| Formula | Symmetry | Case | Method | Remark | Result |
|---|---|---|---|---|---|
| reaction SiCl2I2* → SiCl2I* + I* on Si-terminated ZrSi2(021) (axes c < a < b) | - | - | rev-vdW-DF2 | the saddle is mainly another motion than the bond's breaking | Si-I distance in the transition state (breaking bond) 2.65 Å; magnitude of the transition state's imaginary frequency (rigid slab) 7 cm-1; net Bader charge on the adsorbate in the transition state -0.22 e; zero-point correction to the forward barrier 0.01 eV |
| (101) face of alpha-cristobalite SiO2 carrying 4.9 hydroxyls per square nanometre as single silanols | - | C atom (in C9H17N2Zr; bonded to 3 H and N; one of 4 alike) of the adsorbed product of the step O-H* + ZrCp(NMe2)3 → O-Zr(C5H5)(NMe2)2* + HNMe2, coverage 0.61 per nm² | r2SCAN ΔSCF on r2SCAN+rVV10 geometries | its lab check passed, but had no case like this; the product may have lower forms | core-level C 1s binding energy (from the vacuum level of the adsorbate-free surface, calibrated to one measured line) 291.19 eV |
| B2 ZnRh | - | - | DFT (PBEsol) | not checked against measurements | ballistic conductance per area (across the (001) plane) 1.07 ×10¹⁵ S/m²; ballistic conductance per area (across the (110) plane) 1.03 ×10¹⁵ S/m²; ballistic conductance per area (across the (111) plane) 1.03 ×10¹⁵ S/m²; ballistic conductance per area (mean over all planes) 1.04 ×10¹⁵ S/m² |
| single F-for-O substitution in an amorphous InGaZnO4 model obtained by cooling at 3 K ps⁻¹ | - | at an O site originally bonded to Ga at 1.87 Å, Zn at 2.06 Å, In at 2.12 Å, Fermi level at the conduction band minimum, against ½F2 and ½O2 | HISS | a learned potential made the glass; not checked against measurements; one site in one model; includes a lasting rearrangement of the glass | formation energy (charge +1) -0.92 eV |
| gas-phase dissociative ionization e⁻ + isoprene → CH3CCH2 + C2H3⁺ + 2 e⁻ | - | parent molecule: 2-methyl-1,3-butadiene | B2GP-PLYP-D3(BJ)//ωB97X-D3(BJ) | this method's mean absolute error is over its lab check's limit | thermochemical threshold energy at 0 K 13.35 eV |
| β-Ga2O3 | C2/m, #12 | C-for-O substitution (C(O)), charge +3, spin 1/2, on the O site with 3 Ga at a mean 1.91 Å, about C1 symmetry, nucleus: O with 1 C at 1.37 Å and 2 Ga at 1.94 to 2.20 Å, 1.37 Å from the atom with the most spin | PBEsol on HSE06 geometries | this charge is never the stable one | isotropic ¹⁷O hyperfine coupling a -2.92 MHz; axial ¹⁷O hyperfine coupling b (A∥ = a + 2b) -13.8 MHz; quadrupole coupling eQVzz/h of ¹⁷O -6.21 MHz; net spin on the atom (in its Voronoi cell) 0.081 electrons |
| organosilicate glass (SiCOH) with one methyl group to each Si (modelled as Si22C22O33H66) | - | one CO molecule, at one cell's bottleneck, centred 1.5 Å from the nearest atom of the undisturbed glass, closest contact O to H 2.38 Å | PBE0-D3(BJ) on r2SCAN+rVV10 geometries | not checked against measurements; the glass is a bond-switching model | barrier to permeation (highest point of the easiest path through the glass, relative to the free gas) 0.44 eV; barrier to diffusion (highest point of the easiest path through the glass, relative to the lowest site) 0.63 eV |
| In-Zn-O in the amorphous phase (In:Zn at. ratio 1:1) | - | O atom (bonded to 3 In and 1 Zn at 1.95 to 2.31 Å), defect-free, quenched sample 3 | r2SCAN with semicore states | such values missed their lab check; a learned potential made the glass | quadrupole coupling C_Q of ¹⁷O 1.93 MHz |
| Ge4Se3S | P-1 | F on Se's site, an ordered alloy, on the 2i site with 3 Ge neighbours at a mean 2.57 Å, with the pure elements as reservoirs | r2SCAN+rVV10 with HSE06 band edges | not checked against measurements | formation energy with Fermi level in mid gap -1.51 eV; most stable charge with Fermi level in mid gap 1 e |
| bare C54-TiSi2(001) | - | reaction [C5H7O2]* + Ru(tmm)(CO)3 → [C5H7O2]Ru(tmm)(CO)2* + CO (Ru(tmm)(CO)3 = tricarbonyl(trimethylenemethane)ruthenium) at a full inhibitor layer of acetylacetone (enol) (bound by Hacac → C5H7O2* + H*; 2.6 per nm²), 1.57 nm² cell | optB88-vdW//r2SCAN+rVV10 | not checked against measurements; a higher saddle may lie on the way; from a constrained structure, not a true saddle; the slab has a lower form | transition-state energy (relative to the separated reactants) 2.01 eV; activation barrier (from the adsorbed state) 2.66 eV |
| an extra Mo atom in borosilicate glass with four B to 15 Si | - | charge 0, mean over cells | DD-PBE0 on r2SCAN geometries | not checked against measurements; the glass is a bond-switching model | barrier to migrate 10 Å from its lowest site 1.92 eV |
| amorphous HfO2 with 6.7 OH per 100 Å² of surface | - | reaction HfCl4 → HfCl3* + Cl* at a full inhibitor layer of butylamine (bound by BuNH2 + OH* → C4H10N* + H2O; 4.2 per nm²), less one molecule per cell,, 1.19 nm² cell | r2SCAN+rVV10 | an unconfirmed saddle; one patch of a glass that a learned potential made | Bader charge of the reacting O atom at the transition state -1.32 e; Bader charge of the reacting Cl atom at the transition state -0.72 e |
| monoclinic ZrO2 | P21/c | Zn on Zr's site, charge -2, atom: O with 2 Zr at 1.99 to 2.01 Å and 1 Zn at 2.20 Å, 2.2 Å from the defect | PBEsol ΔSCF on r2SCAN geometries | such values missed their lab check | core-level O 1s binding-energy shift (relative to the same site in the perfect crystal) -0.74 eV; core-level O 1s binding-energy shift (relative to the mean over O's sites in the perfect crystal) -0.97 eV |
| adsorbed layer of Ni atoms on Al/Ni-terminated NiAl(110) | - | 0.94 nm² cell | rev-vdW-DF2 | lies above a mixture of thinner and denser layers in rev-vdW-DF2 | work function (4.3 per nm²) 4.71 eV; mean Bader charge per adsorbate (4.3 per nm²) -0.60 e; work function (8.5 per nm²) 4.86 eV; mean Bader charge per adsorbate (8.5 per nm²) -0.43 e; work function (12.8 per nm²) 4.93 eV; mean Bader charge per adsorbate (12.8 per nm²) -0.39 e |
| Si0.5Ge0.5(100)-(2×1), with one Cl on each dimer atom, after replacing 4.9 Cl per nm² by F | - | reaction Cl(surface) + HF(g) → F(surface) + HCl(g), 1.23 nm² cell | r2SCAN+rVV10 | this method missed its lab check on metals; a rebuilt layer, which a real surface needn't reach; one random arrangement of the alloy | mean reaction energy (from zero up to this coverage) -0.09 eV; mean reaction energy (from 3.3 per nm² up to this coverage) 0.08 eV |
| rock-salt MgO | - | N-for-O substitution (N(O)), charge -1, no free-carrier scattering | HSE06 (partly with r2SCAN force constants) + T-matrix and Boltzmann transport | the same calculation in r2SCAN missed its lab check on dopants that give free carriers; the defect's scattering is probably a little low | threshold defect concentration (lowering the lattice thermal conductivity at 300 K by 10%) 2.2e+20 cm⁻³ |
| fcc Ag | - | substitutional Cu (Cu(Ag)) | DFT (r2SCAN) | the same calculation in PBEsol missed its lab check | isotropic principal value of the elastic dipole (positive if it expands the crystal) -3.4 eV |
| gas-phase dissociation RhCp(C4H6)⁻ → RhCp⁻ + 1,3-C4H6 | - | ligand: butadiene | ωB97M-V//ωB97X-D3(BJ) | not checked against measurements; the ion is at best metastable | dissociation energy at 0 K 2.34 eV |
| H interstitial in 5:1:3 (In:Ga:Zn) amorphous In-Ga-Zn oxide | - | charge -1, with H bonded to Zn at 1.73 Å, Zn at 1.94 Å, In at 2.27 Å, and 2.54 Å from the nearest O | DFT (r2SCAN) | a learned potential made the glass; this method's wavenumbers just missed their lab check | highest harmonic wavenumber of H 1358 cm-1; Bader charge of H -0.50 e |
| cubic GaAs | - | Ti-for-Ga substitution (Ti(Ga)), net spin 0 μB at charge +1 and 1 μB at charge 0 | hybrid DFT (HSE06) | such energies were too low in their lab check | vertical emission energy if radiative (electron capture at charge +1) 0.93 eV; vertical photoionization energy (electron release from charge 0) 1.19 eV; vertical emission energy if radiative (hole capture at charge 0) 0.16 eV; vertical photoionization energy (hole release from charge +1) 0.42 eV |
| stack of MoSe2, MoSe2 and WSe2 (bottom to top) in AbA BcB CbC stacking | - | sites lettered from the bottom, anions in capitals, strained to a common lattice | HSE06-D3(BJ) on r2SCAN+rVV10 geometries | not checked against measurements | electrostatic potential step (vacuum above minus below) -19.9 mV; out-of-plane 2D polarization (positive upward) -0.176 pC/m |
| amorphous In-Ga-Zn oxide (In:Ga:Zn = 1:3:2) | - | O atom (bonded to 3 Ga; 2.98 Å from the defect) at an O vacancy holding one H (charge +1; as H on metal; the missing O was bonded to 2 Ga and 1 Zn; nearest metals Ga at 1.9 Å, Zn at 1.9 Å, Ga at 2.4 Å, Ga at 3.7 Å and Zn at 3.9 Å) | DFT (r2SCAN) | not checked against measurements; a learned potential made the glass; without the cell's charged background, about 0.2 eV higher per unit of positive charge; with the core hole its sign may differ | initial-state O 1s binding-energy shift (relative to its element's mean in the defect-free film) 0.54 eV; initial-state O 1s binding-energy shift (relative to the same atom without the defect) 0.21 eV |
| interstitial O in amorphous Ga-Zn-O with an Ga/Zn atomic ratio of 2/1 | - | at a site where it rests at charge 0 as a peroxide ion, with O bonded to Zn at 1.94 Å, Ga at 2.20 Å, and O bonded to Ga at 1.90 Å, Zn at 2.00 Å, Fermi level at the conduction band minimum, against ½O2 | HISS | a learned potential made the glass; not checked against measurements, and a related check on crystals missed; one site in one model | formation energy (charge 0) 1.03 eV; formation energy (charge -2) -2.19 eV |
| complexation equilibrium [Co(H2O)6]²⁺ + CH3S⁻ ⇌ [Co(CH3S)(H2O)5]⁺ + H2O in water | - | ligand, in any protonation state: methanethiolate | ωB97M-V/SMD//B3LYP-D4 with no outer waters | this method missed its lab check; the method's mean absolute error on like measurements is 8.1 log units | log10 of the binding constant at 25 °C 13.4; standard Gibbs energy of reaction at 25 °C -76.5 kJ/mol |
| the gas-phase reaction SnF4 + H2O → SnF3(OH) + HF | - | - | PBE0-D3(BJ) | not checked against measurements | reaction enthalpy at 298 K 14.9 kJ/mol; reaction entropy at 298 K and 1 bar 19 J/(mol K) |
| the reaction SiFI3* → SiFI2* + I* on Ni-terminated δ-Ni2Si(100) (axes b < a < c) | - | - | harmonic transition-state theory on r2SCAN+rVV10//rev-vdW-DF2 | the same calculation in rev-vdW-DF2 missed its lab check on barriers | log10 of the forward rate constant in s⁻¹ (200 °C) 10.2; log10 of the forward rate constant in s⁻¹ (300 °C) 10.8; log10 of the forward rate constant in s⁻¹ (400 °C) 11.1; log10 of the backward rate constant in s⁻¹ (300 °C, per site at unit coverages) -9.3; log10 of the reaction probability per collision from the gas (300 °C) 0.0 |
| a 3-atom Mo cluster on bare θ-TaN(0001), ending in Ta | - | lowest flat-lying form | DFT (PBEsol) | - | shortest Mo-Mo distance within the cluster 2.25 Å; shortest distance to a surface Ta atom 2.42 Å; net Bader charge on the cluster -0.85 e; net Hirshfeld spin moment on the cluster 0.0 μB; adhesion energy against the free cluster frozen in this shape (positive if bound) 13.10 eV |
| cristobalite-like GeSe2 | I-42d, #122 | P-for-Ge substitution (P(Ge)) | G₀W₀@r2SCAN + r2SCAN+rVV10 relaxation energies | not converged with the cell's size; not checked against measurements | transition level above valence band (+1/-1) 1.71 eV |
| Cu cluster of 2 atoms on the Si(111) surface, each top Si site bearing a single CH3 | - | lowest form found, unreacted with the surface | rev-vdW-DF2 | the same calculation in r2SCAN+rVV10 missed its lab check; an atom lies within the surface; may include a change of the surface itself; includes the cost of raising sunken adatoms to the surface | binding energy per atom against isolated adatoms (positive if bound) -0.36 eV; energy to detach one atom as an isolated adatom -0.72 eV |
| 4H-SiC | - | H–H complex (H(i)–H(i)), net spin 1 μB at charge -1 and 0 μB at charge -2 | DFT (r2SCAN) | one charge is never the lowest (negative U); the pair isn't bound at some charges; such barriers missed their lab check, and real ones can be far lower | classical capture barrier from the configuration-coordinate curves (electron capture at charge -1) 0.22 eV; Marcus capture barrier (electron capture at charge -1) 0.35 eV |
| first intermediate in the aqueous cleavage of the Ge-Ge bond of Ge(GeH3)(OH)2-GeH3 (a cluster model of germanium) by OH⁻ | - | 3 further explicit waters, etchant at 1 mol/L, associative path; at this point: adduct | B3LYP-D4/C-PCM | - | Ge-Ge distance (bond to the leaving group) 2.456 Å |
| wet-etch step in which aqueous HF2⁻ breaks the Ge-O bond of the GeO2 cluster model GeCl3-OGeH3 | - | 3 further explicit waters, etchant at 1 mol/L, associative path | r2SCAN-D4/SMD//B3LYP-D4 | this method missed its lab check | Gibbs energy of the reactant complex relative to the separated reactants (25 °C) 29.6 kJ/mol; Gibbs energy of the first intermediate relative to the separated reactants (adduct, 25 °C) -3.4 kJ/mol; Gibbs energy of the second transition state relative to the separated reactants (Ge-O forms and H transfer, 25 °C) 11.3 kJ/mol; Gibbs energy of the second intermediate relative to the separated reactants (adduct, 25 °C) -13.0 kJ/mol; Gibbs energy of the third transition state relative to the separated reactants (2 H transfers, 25 °C) -11.5 kJ/mol; Gibbs energy of the third intermediate relative to the separated reactants (adduct, 25 °C) -11.7 kJ/mol |